First-principles data

formula  space group  case  method  remark  result
amorphous multicomponent oxide with In, Ga and Zn cations in a mole ratio of 2:2:1  -  O atom (bonded to 3 Ga; 3.59 Å from the defect) at interstitial H (charge -1; as a hydroxyl; nearest metals Zn at 2.3 Å, Ga at 2.4 Å, Ga at 2.4 Å, In at 2.8 Å and In at 2.9 Å)  r2SCAN  not checked against measurements; a learned potential made the glass; it may ionize in a larger cell; metals trap two of the electrons, and in HSE06 such forms are almost never as stable as charge +1; without the cell's charged background, about 0.2 eV higher per unit of positive charge; with the core hole its sign may differ  initial-state chemical shift of the O 1s binding energy from its mean in the defect-free film 0.40 eV; defect-induced initial-state shift in the O 1s binding energy of the same atom -0.15 eV
amorphous Ga<sub>2</sub>O<sub>3</sub> (a-Ga<sub>2</sub>O<sub>3</sub>)  -  O atom (of a hydroxyl; neighbours Ga at 1.86 Å (which has 5 O), Ga at 1.95 Å (5 O); H at 0.970 Å; 0.97 Å from the defect) at interstitial H (charge +1; as a hydroxyl; nearest metals Ga at 2.3 Å, Ga at 2.3 Å, Ga at 2.8 Å, Ga at 2.8 Å and Ga at 3.2 Å)  HSE06 on r²SCAN geometries  such values missed their lab check; a learned potential made the glass; the sign means little, as η is near 1  oxygen-17 quadrupolar coupling C_Q 6.91 MHz; asymmetry parameter η of the electric field gradient tensor 0.80
Ag adatom on freestanding h-BN (monolayer) with a four-atom pore, made by removing one N and its three neighbours, with each of the 6 rim atoms capped by a single H  -  -  rev-vdW-DF2 on r²SCAN+rVV10 geometries  not checked against measurements  ΔE‡ for passage through the sheet, relative to the landing site 1.20 eV
Si(100)-(2×1):H with one H per dimer atom  -  reaction Si-H* + MoOF4 → Si-F* + MoHOF3, 1.18 nm² cell  optB88-vdW//r²SCAN+rVV10  not checked against measurements  ΔE<sub>rxn</sub> (separated reactants → adsorbed products) -0.33 eV; reaction energy including product desorption, relative to the separated reactants 0.17 eV; product desorption energy 0.50 eV
α-quartz SiO2  P3221  As on Si's site, charge +1  r2SCAN  such values missed their lab check; the frozen core may make Si's shifts 10 to 20% too large  initial-state Si 2p core-level binding-energy shift relative to the perfect crystal, averaged over 4 atoms 3.1 Å from the defect center 1.26 eV
Ge2H6 adsorbed on bare Cu(111)  -  coverage 1.14 per nm², reacted: split into Ge2H5 (on Cu) and H (on Cu), 1 Ge-H bond opened  RPBE  the same calculation in r2SCAN+rVV10 missed its lab check; other products may be lower  reactive adsorption energy E<sub>ads</sub> vs. gas-phase adsorbate (more negative = stronger binding) -0.32 eV
O-covered W(110) (8.0 O atoms per nm² on the terrace)  -  etch step *WO2 + *O → WO3(g) (the W is an adatom, and takes O from the terrace), 1.13 nm² cell  transition-state theory on rev-vdW-DF2//r²SCAN+rVV10  not checked against measurements; a higher saddle may lie on the way; the products lie above the transition state  log10 of the rate constant for crossing the barrier (in s⁻¹) at 25 °C 0.4; log10 of the rate constant for crossing the barrier (in s⁻¹) at 250 °C 5.9; log10 of the rate constant for crossing the barrier (in s⁻¹) at 600 °C 8.8
surface-fluorinated wurtzite ZnO(0001) bearing 5.6 × 10¹⁴ bridging F/cm², after adsorption of 5.5 × 10¹⁴ HF molecules/cm²  -  1.08 nm² cell  r²SCAN+rVV10  a rebuilt layer, which a real surface needn't reach; the polar slab has an unscreened field  highest occupied state of the slab's upper half relative to the vacuum level -5.58 eV; vacuum-referenced CBM projected on the upper half of the slab -4.06 eV